Calculated properties

According to GGA-PBEsol, Ag$_{2}$CdO$_{4}$ (I4$_{1}$/a, tetragonal) has an electron effective mass of 2.78 mₑ. According to HSE06, Hf4CN2 (I-4m2) has a ΔE$_{f}$ of -1.31 eV atom⁻¹. According to HSE06, Na$_{2}$YBiTe$_{4}$ (P2/m, monoclinic) (biaxial ε$_{∥}$ = +2%, (100) plane) has a calculated bandgap of 1.75 eV. At the BEEF-vdW level, tetragonal Ru3CdSiGe (I4/mmm) shows a mean atomic volume of 14.7 Å³ per atom.